Calculated properties

Task: estimate the PBEsol ΔSCF on r²SCAN+rVV10 geometries result for a surface Hf atom (bonded to 6 O, and to O of the adsorbate; 1.6 Å below the adsorbate-free surface's top heavy atom) beside the adsorbed product of the step O-Sn(NMe2)3* + H2O → O-Sn(NMe2)2(OH)* + HNMe2 (earlier: Sn(NMe2)4 binds at O-H and loses NMe2 as HNMe2) on hydroxylated (-111) surface of monoclinic HfO2 with 2.3 terminal and 2.3 bridging OH groups per nm² (coverage 0.76 × 10¹⁴ cm⁻²) (remark: its lab check passed, but had no case like this; the product may have lower forms; less sure for a transition metal in a compound).
Answer: binding energy offset of the hafnium 4f7/2 photoemission peak from the substrate's own peak 0.17 eV